Computed values

## amorphous Ga-Zn oxide (Ga:Zn = 5:1), nearest metal to an H on metal at interstitial H (charge -1)
LAK ΔSCF on r2SCAN geometries results
remark: not checked against measurements; a learned potential made the glass; some sites include a lasting rearrangement of the glass; most sites probably have a lower form
1σ spread of the Ga 2p core-level binding-energy shift over 26 sites where that atom is Ga: 0.29 eV
1σ spread of the Zn 2p core-level binding-energy shift over 6 sites where that atom is Zn: 0.34 eV